First-principles data

Within r²SCAN, the point defect Co_Fe (site 4 of 4) in NiFe15 (#221) (1/30 substitution) is found to have a density of states within about 0.4 eV of the Fermi energy of 0.610 states/eV per atom, a spin polarization near the Fermi level of -53.86 %, a total magnetization of the cell of 80.61 μB and a largest single-site spin moment (m_max) of 2.847 μB. SnCo2Mn (#225) was studied in optPBE-vdW, where its density of states within about 0.4 eV of the Fermi energy equals 0.451 states/eV per atom, its spin polarization near the Fermi level equals 49.26 % and its largest single-site spin moment (m_max) equals 3.155 μB. Experiment gives it an ordered moment of 3.6 μB (L2_1, for Mn). A neutral Ag vacancy (next to 5 Ag and 7 Pd) in Pd7Ag5 (Pmm2) (36-atom cell) was studied in r²SCAN, where its density of states within about 0.4 eV of the Fermi energy equals 0.834 states/eV per atom. Within GFN1-xTB (tight binding), Sb substituting for Se in NbW3S6Se2 (Imm2) (1 in 4) is found to have a density of states within about 0.4 eV of the Fermi energy of 0.537 states/eV per atom. ZnLa4Mg (#123) was studied in r²SCAN, where its density of states within about 0.4 eV of the Fermi energy equals 1.171 states/eV per atom. Pd2Al (Pnma) was studied in vdW-DF2, where its density of states within about 0.4 eV of the Fermi energy equals 0.347 states/eV per atom. Within HSE, AgInSn (P2/m) is found to have a density of states within about 0.4 eV of the Fermi energy of 0.315 states/eV per atom. The point defect Zn_Pt (site 3 of 4) in AlPt9Nb2 (#123) (1/18 substitution) was studied in TM, where its density of states within about 0.4 eV of the Fermi energy equals 0.772 states/eV per atom.